Sc3FeIn in Pm-3m by PET-OMat-S (machine-learned potential) => heat of formation -0.07 eV atom⁻¹
Pb3SnTe4 in C2/m, +0.5% biaxial strain in the (001) plane by MS2 (remark: doubtful) => orientationally averaged effective hole mass (harmonic average) 0.093 m₀
ZnSn2O5 in C2/c by r²SCAN => electron band mass 0.26 m₀
KInAs in C2/m, on the lattice of RbInAs by TM => electron band mass 0.17 m₀